Relaxed structures from a DFT study of N on O's site at the perfect basal screw dislocation in ZnO (P63mc)

They can include metastable forms and reference structures, such as a clean host or a free molecule. Learned potentials proposed many of the starting structures, and made any amorphous part.

The defect in the dipole's cell (NO287Zn288), relaxed in r2SCAN:
576
Lattice="16.8602 -15.5683 1.6174 16.7856 15.5684 -1.618 0 0 12.941" pbc="T T T"
O 23.579 7.461 -0.707
Zn 10.504 8.05 -0.63
O 12.368 7.458 -0.46
Zn 21.725 8.108 -0.504
O 21.718 10.08 -0.481
Zn 12.367 10.69 -0.461
O 21.777 4.789 -0.42
Zn 12.376 5.482 -0.393
O 17.983 7.465 -0.4
Zn 16.115 8.089 -0.382
O 16.106 10.065 -0.384
Zn 17.974 10.69 -0.385
Zn 21.761 2.824 -0.264
O 16.128 4.871 -0.308
Zn 17.994 5.491 -0.315
O 17.958 12.665 -0.304
Zn 16.089 13.283 -0.291
O 12.346 2.28 -0.186
O 17.992 2.271 -0.15
Zn 16.121 2.899 -0.135
O 16.144 -0.311 0.128
Zn 18.009 0.306 0.125
O 21.705 -0.397 0.231
Zn 12.382 0.319 0.191
O 3.929 2.288 0.205
Zn 30.108 2.903 0.181
O 17.996 -2.909 0.316
Zn 16.123 -2.282 0.299
O 12.382 -2.901 0.378
Zn 21.643 -2.375 0.432
O 10.537 -0.295 0.408
O 26.383 2.381 0.404
Zn 7.715 2.868 0.457
Zn 10.524 -2.259 0.574
Zn 23.594 -0.164 0.561
O 7.714 4.851 0.59
Zn 26.367 5.462 0.593
O 10.52 -5.49 0.668
Zn 23.574 -4.932 0.747
O 23.568 -2.874 0.709
Zn 6.792 -4.846 0.95
Zn 24.517 8.102 0.913
O 27.37 -5.535 0.981
O 6.782 -2.87 1.002
O 24.521 4.792 0.97
Zn 9.555 5.46 1.018
O 9.551 7.444 0.987
Zn 27.343 -2.226 1.078
Zn 24.582 2.817 1.117
O 20.791 7.445 1.101
O 13.303 10.06 1.149
Zn 20.776 10.701 1.138
Zn 4.92 -2.267 1.218
O 27.3 -0.261 1.185
O 13.319 4.867 1.224
Zn 20.813 5.47 1.185
O 15.175 7.467 1.233
Zn 13.307 8.083 1.158
Zn 18.927 8.085 1.216
O 18.915 10.062 1.229
Zn 15.17 10.683 1.237
O 29.188 -2.903 1.251
Zn 6.775 0.356 1.287
O 9.489 2.254 1.253
O 18.944 4.863 1.297
Zn 15.184 5.492 1.307
O 15.151 12.658 1.325
Zn 18.896 13.291 1.316
O 4.93 -0.294 1.432
Zn 29.175 0.318 1.428
O 20.811 2.243 1.357
Zn 13.303 2.899 1.432
O 32.943 -0.313 1.486
Zn 1.167 0.313 1.494
O 15.171 2.28 1.479
Zn 18.937 2.894 1.462
O 15.182 -13.294 1.744
Zn 15.196 0.312 1.742
Zn 18.927 -12.663 1.75
O 13.335 -0.307 1.811
O 18.939 -0.319 1.755
Zn 20.794 0.308 1.832
O 29.183 2.273 1.812
Zn 4.875 2.91 1.828
O 18.938 -10.689 1.919
Zn 15.198 -10.073 1.919
O 15.188 -2.902 1.918
Zn 18.909 -2.289 1.944
O 13.329 -10.697 2.005
Zn 20.803 -10.073 2.009
O 15.189 -8.099 2
Zn 18.923 -7.489 2.011
O 18.916 -5.512 2.011
Zn 15.188 -4.876 2.004
Zn 13.319 -2.277 1.993
Zn 9.544 0.338 2.015
O 6.71 2.258 2.049
Zn 27.356 2.932 2.029
O 20.797 -8.095 2.115
Zn 13.327 -7.465 2.079
O 13.322 -5.493 2.094
Zn 20.777 -4.917 2.13
O 20.772 -2.938 2.079
O 9.566 -2.881 2.195
O 24.624 -0.426 2.169
O 27.327 4.89 2.224
Zn 6.761 5.461 2.219
O 9.575 -8.123 2.253
Zn 24.56 -7.503 2.324
O 24.564 -5.507 2.323
Zn 9.58 -4.855 2.28
Zn 24.59 -2.388 2.369
O 23.581 7.444 2.523
O 7.727 -5.492 2.566
Zn 26.44 -4.913 2.601
Zn 7.736 -2.24 2.627
O 10.516 4.852 2.632
Zn 23.593 5.468 2.586
Zn 10.5 8.061 2.607
O 26.438 -2.937 2.689
O 23.556 2.186 2.717
Zn 21.722 8.087 2.722
O 21.717 10.065 2.75
O 3.979 -2.893 2.833
O 21.733 4.855 2.819
Zn 12.375 5.484 2.841
O 12.367 7.46 2.776
O 17.984 7.468 2.831
Zn 12.369 10.669 2.774
Zn 17.975 10.688 2.846
Zn 30.145 -2.289 2.871
O 7.786 -0.269 2.864
Zn 26.393 0.317 2.87
Zn 10.492 2.889 2.873
O 16.125 4.873 2.924
Zn 17.993 5.494 2.91
Zn 16.114 8.088 2.851
O 16.107 10.064 2.853
O 17.96 12.664 2.931
Zn 16.089 13.28 2.947
O 30.136 -0.318 3.035
O 12.349 2.277 3.047
Zn 21.732 2.887 2.99
O 2.115 -0.306 3.109
Zn 3.98 0.331 3.058
Zn 32.005 0.304 3.109
O 17.984 2.279 3.076
Zn 16.113 2.902 3.096
O 17.991 -13.289 3.367
Zn 16.126 -12.67 3.359
O 16.135 -0.308 3.365
O 21.769 -0.328 3.44
Zn 12.383 0.316 3.424
Zn 17.997 0.316 3.367
O 3.93 2.282 3.442
Zn 30.13 2.907 3.423
O 16.132 -10.698 3.536
Zn 17.998 -10.075 3.538
Zn 16.115 -2.279 3.538
O 21.751 -10.684 3.625
Zn 12.404 -10.057 3.625
O 17.992 -8.1 3.632
Zn 16.124 -7.476 3.617
O 16.12 -5.502 3.624
Zn 17.985 -4.884 3.631
O 12.38 -2.904 3.612
O 17.982 -2.909 3.56
O 10.537 -0.296 3.641
O 26.321 2.227 3.596
O 12.384 -8.086 3.695
Zn 21.746 -7.505 3.736
O 21.745 -5.524 3.731
Zn 12.38 -4.877 3.709
Zn 21.738 -2.301 3.673
Zn 23.601 0.33 3.675
Zn 7.717 2.858 3.695
Zn 10.524 -2.26 3.808
O 7.719 4.838 3.831
Zn 26.369 5.501 3.837
O 23.611 -8.122 3.936
Zn 10.516 -7.476 3.868
O 10.517 -5.498 3.898
O 23.585 -2.943 3.949
Zn 23.603 -4.922 3.957
Zn 24.508 8.105 4.141
O 27.365 -5.527 4.217
Zn 6.787 -4.85 4.182
O 6.78 -2.873 4.236
O 24.535 4.833 4.213
O 9.553 7.437 4.222
Zn 27.367 -2.293 4.324
Zn 24.542 2.865 4.317
Zn 9.558 5.456 4.253
O 20.782 7.472 4.341
Zn 20.785 5.499 4.429
Zn 13.307 8.079 4.395
O 13.305 10.055 4.391
Zn 20.777 10.696 4.368
O 29.221 -2.925 4.493
Zn 4.918 -2.269 4.455
O 27.369 -0.326 4.47
Zn 6.774 0.353 4.525
O 9.492 2.249 4.49
O 13.317 4.87 4.459
O 18.921 4.877 4.536
Zn 15.183 5.493 4.542
O 15.176 7.468 4.468
Zn 18.914 8.095 4.452
O 18.91 10.071 4.465
Zn 15.171 10.683 4.472
O 20.766 2.266 4.602
O 15.156 12.657 4.566
Zn 18.895 13.289 4.553
O 4.928 -0.296 4.671
O 32.948 -0.315 4.727
Zn 1.171 0.311 4.732
Zn 29.215 0.309 4.669
O 15.167 2.283 4.713
Zn 13.299 2.902 4.667
Zn 18.907 2.908 4.701
O 15.198 -13.297 4.983
Zn 18.929 -12.665 4.986
O 13.331 -0.306 5.047
O 18.949 -0.313 4.981
Zn 15.191 0.316 4.979
Zn 20.807 0.324 5.041
O 29.167 2.27 5.032
Zn 4.875 2.905 5.065
O 13.336 -10.694 5.24
O 18.939 -10.692 5.154
Zn 15.203 -10.069 5.154
Zn 20.805 -10.075 5.245
O 15.188 -8.096 5.235
Zn 18.933 -7.48 5.245
O 18.934 -5.503 5.244
Zn 15.185 -4.876 5.239
O 15.183 -2.903 5.155
Zn 13.316 -2.276 5.228
Zn 18.927 -2.286 5.169
Zn 27.319 2.9 5.202
Zn 13.324 -7.468 5.313
O 13.32 -5.496 5.329
Zn 20.799 -4.89 5.344
O 20.792 -2.912 5.288
O 24.618 -0.308 5.304
Zn 9.546 0.335 5.25
O 6.71 2.255 5.289
O 20.799 -8.1 5.354
O 9.567 -2.881 5.428
O 27.327 4.859 5.441
O 9.576 -8.097 5.491
Zn 9.579 -4.857 5.51
Zn 24.564 -2.276 5.532
Zn 6.76 5.458 5.452
Zn 24.56 -7.51 5.556
O 24.567 -5.528 5.555
O 7.725 -5.488 5.798
Zn 26.42 -4.893 5.83
Zn 23.578 5.493 5.815
O 23.575 7.467 5.757
Zn 10.499 8.072 5.833
O 26.398 -2.914 5.928
Zn 7.736 -2.242 5.86
O 23.526 2.227 5.948
O 10.518 4.849 5.87
O 12.364 7.462 6.014
Zn 21.716 8.103 5.961
O 21.716 10.079 5.987
Zn 12.363 10.676 6.005
O 3.977 -2.896 6.068
Zn 30.15 -2.291 6.115
O 7.788 -0.271 6.099
Zn 26.383 0.325 6.086
Zn 10.493 2.887 6.111
O 21.721 4.88 6.055
Zn 12.375 5.486 6.079
O 17.978 7.476 6.07
Zn 16.108 8.092 6.088
O 16.105 10.068 6.091
Zn 17.972 10.694 6.084
Zn 21.701 2.91 6.221
O 16.116 4.876 6.163
Zn 17.98 5.503 6.153
O 17.956 12.669 6.17
Zn 16.086 13.284 6.188
O 30.147 -0.32 6.289
Zn 3.977 0.332 6.297
Zn 32.013 0.306 6.35
O 12.351 2.278 6.285
O 17.967 2.279 6.317
Zn 16.1 2.906 6.335
O 2.112 -0.306 6.351
O 17.998 -13.291 6.605
Zn 16.137 -12.667 6.598
O 16.134 -0.308 6.597
Zn 17.997 0.314 6.592
Zn 30.125 2.908 6.641
O 21.765 -0.308 6.661
Zn 12.384 0.317 6.663
O 3.93 2.284 6.683
O 16.138 -10.696 6.77
Zn 18.004 -10.071 6.771
O 12.38 -2.898 6.849
O 17.988 -2.907 6.785
Zn 16.12 -2.28 6.769
O 26.322 2.244 6.809
O 21.751 -10.689 6.86
Zn 12.398 -10.064 6.855
O 12.381 -8.092 6.929
O 17.994 -8.096 6.862
Zn 16.127 -7.474 6.85
O 16.125 -5.499 6.856
Zn 12.384 -4.869 6.944
Zn 17.99 -4.881 6.857
Zn 21.742 -2.281 6.89
O 10.537 -0.293 6.878
Zn 23.598 0.359 6.855
Zn 7.716 2.865 6.934
Zn 21.752 -7.488 6.964
O 21.756 -5.507 6.956
Zn 10.523 -2.257 7.042
Zn 26.379 5.513 7.047
Zn 10.523 -7.455 7.101
O 10.519 -5.482 7.132
O 7.716 4.846 7.071
O 23.607 -8.127 7.171
Zn 23.613 -4.874 7.151
O 23.602 -2.893 7.152
O 27.359 -5.515 7.445
Zn 6.788 -4.846 7.416
O 24.541 4.873 7.434
O 9.55 7.443 7.449
Zn 24.513 8.116 7.372
O 6.781 -2.87 7.471
Zn 27.348 -2.278 7.549
Zn 24.545 2.906 7.497
Zn 9.557 5.46 7.485
O 20.777 7.486 7.581
Zn 13.306 8.084 7.63
O 13.3 10.062 7.624
Zn 20.775 10.7 7.606
O 29.201 -2.917 7.729
Zn 4.918 -2.269 7.688
O 27.343 -0.31 7.711
O 9.492 2.254 7.729
O 13.318 4.871 7.697
Zn 20.775 5.515 7.667
O 15.174 7.47 7.708
Zn 18.908 8.101 7.69
O 18.908 10.076 7.702
Zn 15.167 10.687 7.709
Zn 6.774 0.356 7.759
O 20.753 2.277 7.841
O 18.917 4.881 7.773
Zn 15.184 5.494 7.785
O 15.139 12.664 7.803
Zn 18.896 13.293 7.789
O 4.93 -0.296 7.905
Zn 29.198 0.312 7.903
Zn 13.3 2.902 7.907
Zn 18.894 2.911 7.935
O 32.937 -0.311 7.978
Zn 1.163 0.312 7.972
O 15.169 2.284 7.959
O 15.196 -13.294 8.212
Zn 18.929 -12.664 8.225
O 18.939 -0.315 8.21
Zn 15.197 0.316 8.216
O 13.335 -0.302 8.284
Zn 20.792 0.33 8.256
O 29.18 2.273 8.255
Zn 4.878 2.918 8.3
O 18.94 -10.69 8.39
Zn 15.205 -10.07 8.387
O 15.186 -2.902 8.388
Zn 18.928 -2.287 8.396
Zn 27.345 2.932 8.389
O 13.339 -10.694 8.469
Zn 20.806 -10.072 8.475
O 15.19 -8.096 8.468
Zn 13.326 -7.467 8.544
Zn 18.931 -7.48 8.477
O 18.931 -5.503 8.475
Zn 15.188 -4.875 8.472
O 20.797 -2.911 8.505
Zn 13.319 -2.272 8.463
O 24.577 -0.261 8.547
Zn 9.546 0.338 8.488
O 6.709 2.258 8.524
O 20.799 -8.096 8.579
O 13.323 -5.494 8.562
Zn 20.793 -4.888 8.558
O 9.582 -8.084 8.719
Zn 9.58 -4.847 8.747
O 9.567 -2.873 8.665
Zn 24.562 -2.229 8.736
O 27.336 4.887 8.656
Zn 6.764 5.484 8.69
Zn 24.561 -7.503 8.774
O 24.563 -5.514 8.764
O 7.727 -5.478 9.034
Zn 23.576 5.52 9.033
O 23.575 7.489 8.99
Zn 26.416 -4.876 9.053
Zn 7.735 -2.24 9.096
O 23.535 2.319 9.138
O 10.514 4.862 9.109
Zn 10.501 8.065 9.057
O 26.377 -2.897 9.167
O 12.363 7.464 9.249
Zn 21.712 8.106 9.203
O 21.714 10.081 9.226
Zn 12.362 10.686 9.235
O 3.978 -2.892 9.304
O 7.788 -0.268 9.334
Zn 26.355 0.371 9.309
Zn 10.491 2.897 9.349
O 21.723 4.901 9.288
Zn 12.376 5.487 9.315
O 17.982 7.472 9.311
Zn 16.112 8.092 9.325
O 16.104 10.068 9.325
Zn 17.972 10.694 9.322
Zn 30.134 -2.283 9.35
Zn 21.698 2.937 9.437
O 16.127 4.875 9.402
Zn 17.994 5.498 9.402
O 17.955 12.669 9.404
Zn 16.086 13.285 9.419
O 30.1 -0.312 9.546
Zn 3.979 0.337 9.529
O 12.347 2.28 9.522
O 2.115 -0.303 9.585
Zn 31.977 0.304 9.594
O 17.984 2.277 9.567
Zn 16.114 2.903 9.577
O 17.99 -13.289 9.841
Zn 16.124 -12.67 9.837
O 16.142 -0.308 9.835
Zn 18.008 0.31 9.832
O 21.746 -0.316 9.87
Zn 12.384 0.319 9.898
O 3.929 2.29 9.914
Zn 30.104 2.899 9.889
O 16.133 -10.697 10.007
Zn 17.999 -10.073 10.006
O 17.989 -2.909 10.013
Zn 16.12 -2.28 10.002
O 26.398 2.287 10.014
O 21.756 -10.673 10.096
Zn 12.413 -10.057 10.087
O 17.992 -8.098 10.095
Zn 16.124 -7.475 10.086
O 16.123 -5.5 10.091
Zn 17.988 -4.884 10.09
O 12.383 -2.895 10.084
Zn 21.723 -2.275 10.112
O 10.537 -0.293 10.115
Zn 23.54 0.472 10.059
O 12.388 -8.085 10.164
Zn 21.742 -7.501 10.194
O 21.735 -5.514 10.182
Zn 12.388 -4.866 10.178
Zn 7.715 2.873 10.167
Zn 10.529 -7.446 10.331
Zn 23.582 -4.922 10.338
Zn 10.525 -2.258 10.281
O 7.716 4.855 10.302
Zn 26.412 5.544 10.272
O 23.615 -8.091 10.41
O 10.523 -5.475 10.366
O 23.598 -2.885 10.367
Zn 24.654 3.003 10.593
Zn 24.513 8.109 10.615
O 27.357 -5.518 10.663
Zn 6.789 -4.848 10.655
O 6.782 -2.87 10.707
O 24.557 4.934 10.657
Zn 9.551 5.482 10.719
O 9.538 7.474 10.684
Zn 27.332 -2.253 10.779
O 20.787 7.465 10.826
Zn 20.776 10.705 10.843
Zn 4.919 -2.266 10.923
O 13.32 4.868 10.93
Zn 20.807 5.495 10.928
O 15.173 7.471 10.941
Zn 13.305 8.089 10.865
Zn 18.92 8.095 10.927
O 13.294 10.068 10.855
O 18.913 10.07 10.937
Zn 15.166 10.685 10.943
O 29.178 -2.905 10.963
O 27.221 -0.295 10.983
Zn 6.775 0.359 10.992
O 9.488 2.255 10.962
O 18.946 4.863 11.015
Zn 15.184 5.495 11.018
O 15.142 12.661 11.033
Zn 18.896 13.294 11.022
O 4.931 -0.293 11.138
O 20.812 2.237 11.08
Zn 13.303 2.9 11.14
O 32.939 -0.312 11.201
Zn 1.162 0.314 11.203
Zn 29.117 0.303 11.157
O 15.17 2.28 11.192
Zn 18.94 2.891 11.177
O 15.18 -13.295 11.451
Zn 18.927 -12.662 11.458
O 13.336 -0.303 11.52
O 18.957 -0.321 11.452
Zn 15.198 0.313 11.45
Zn 20.827 0.279 11.507
O 29.155 2.266 11.508
Zn 4.877 2.918 11.534
O 18.939 -10.687 11.624
Zn 15.198 -10.073 11.624
O 15.19 -2.901 11.624
Zn 18.916 -2.293 11.629
O 13.331 -10.699 11.71
Zn 20.803 -10.069 11.713
O 15.188 -8.098 11.704
Zn 18.923 -7.486 11.714
O 18.921 -5.508 11.712
Zn 15.189 -4.875 11.708
O 20.787 -2.934 11.718
Zn 13.321 -2.274 11.701
Zn 9.545 0.34 11.723
Zn 27.332 2.952 11.672
O 20.797 -8.089 11.818
Zn 13.325 -7.464 11.782
O 13.323 -5.492 11.798
Zn 20.784 -4.914 11.796
O 6.708 2.26 11.755
O 9.568 -2.88 11.901
N 24.3 0.725 11.909
O 27.328 4.902 11.897
Zn 6.762 5.487 11.921
O 9.589 -8.062 11.952
Zn 24.553 -7.452 12.019
O 24.545 -5.418 12.018
Zn 9.582 -4.857 11.986
Zn 24.55 -2.771 11.994
O 7.726 -5.483 12.273
Zn 26.472 -4.942 12.306
Zn 7.737 -2.24 12.331
O 23.762 2.176 12.269
O 10.512 4.864 12.334
Zn 23.609 5.494 12.299
O 26.398 -2.928 12.403
O 3.978 -2.889 12.539
Zn 30.138 -2.283 12.578
O 7.787 -0.268 12.568
Zn 26.263 0.518 12.567
Zn 10.491 2.898 12.578
O 30.115 -0.313 12.748
O 2.115 -0.303 12.816
Zn 3.979 0.335 12.762
Zn 31.986 0.306 12.817
O 17.988 -13.287 13.074
Zn 16.122 -12.67 13.067
O 16.13 -10.698 13.242
Zn 17.996 -10.075 13.242
O 21.755 -10.673 13.33
Zn 12.41 -10.052 13.328
O 17.99 -8.1 13.333
Zn 16.122 -7.476 13.322
O 16.122 -5.501 13.328
Zn 17.988 -4.886 13.331
O 12.387 -8.083 13.401
Zn 21.736 -7.495 13.437
O 21.728 -5.501 13.434
Zn 12.383 -4.873 13.415
O 23.612 -8.086 13.633
Zn 10.521 -7.466 13.589
